Calculated properties

According to optB88-vdW, a magnesium-on-phosphorus substitution (4-fold site) in a sheet of PTaC2 (1 in 8) has a near-Fermi-level density of states (DOS, window half-width ≈ 0.4 eV) of 0.277 states/eV per atom. At the DFT-PBEsol level, a neutral Nb-on-Ta antisite (site 3 of 3) in Ta3NbO10 [Pm] (28-atom cell, from the pure elements) shows an energy of formation of 0.55 eV. According to DFT-PBEsol, Cd2AsBr [P3m1] has a wavenumber of the lowest-lying optical phonon at the Brillouin zone centre (negative if imaginary) of 46.36 1/cm. At the DFT-PBEsol level, a lanthanum-on-strontium substitution in Sr2HfZrO6 [I4/m] (1 in 6) shows a calculated widest DOS gap near the Fermi level EF of 3.923 eV and a calculated HOMO-LUMO gap of 0.000 eV.